## ordered PbTe0.5S0.5 (P4/mmm), +3.6% shear strain between [110] and [001]
DFT-HSE06 results
calculated band gap E_g: 0.6 eV

## W3SnS7Se (P3m1)
HSE06@PBE results
calculated band gap E_g: 0.5 eV